Calculated properties

r2SCAN meta-GGA predicts that Cu4AuAl [C2/m] has a reflectance (450 nm) of 50 %, a reflectance (550 nm) of 62 %, a reflectance (633 nm) of 80 % and a reflectance (650 nm) of 82 %.